[DFT (r2SCAN)] ordered Mg0.8Cd0.2Se0.1S0.9 in No. 156: formation enthalpy = -1.47 eV atom⁻¹
[r²SCAN+rVV10] barium iodate in No. 14: formation enthalpy = -1.11 eV atom⁻¹ [observed: Ba(IO3)2 (monoclinic, C2/c): formation enthalpy = -1048 kJ/mol]
[DFT (r2SCAN)] cobalt gold aluminum oxide CoAu2AlO4 in No. 164: formation enthalpy = -1.51 eV atom⁻¹
[r²SCAN+U] double perovskite strontium magnesium molybdate in No. 87: formation enthalpy = -2.87 eV atom⁻¹
[DFT (r2SCAN)] MgCa3B8O16 in No. 7: formation enthalpy = -2.87 eV atom⁻¹
[DFT (r2SCAN)] La6MgIn in P4/mmm: formation enthalpy = -0.20 eV atom⁻¹
[DFT (r2SCAN)] ordered CdTe0.8S0.2 in No. 160: formation enthalpy = -0.59 eV atom⁻¹
[DFT (r2SCAN)] ordered Ta0.5Nb0.5O2 in No. 65: formation enthalpy = -2.78 eV atom⁻¹
[DFT (r2SCAN)] Ti8Hg6PbSrO24 in No. 148: formation enthalpy = -2.34 eV atom⁻¹
[DFT (r2SCAN)] Na-Zn-Sn compound Na2ZnSn5 in No. 5: formation enthalpy = -0.17 eV atom⁻¹
[r²SCAN+rVV10] AcCoC2 in P41: formation enthalpy = -0.20 eV atom⁻¹
[r²SCANh] manganese metavanadate in No. 136: formation enthalpy = -2.45 eV atom⁻¹ [observed: MnV2O6 (C2/m): formation enthalpy = -477.9 kcal/mol, or -2.303 eV/atom (powder, 298.15 K, from the elements, solution calorimetry)]